Computed values

## hydrogen-passivated Si(100)-2×1 surface with one hydrogen atom on each dimer atom, etch step (*Si)2(*SiH)SiH + H(g) → (*Si)(*SiH)SiH2 + *Si• (H• breaking the Si-Si back bond; biaxially strained by +2%), 1.23 nm² cell
r²SCAN+rVV10 results
interatomic distance between the newly bonded Si and H atoms in the product: 1.50 Å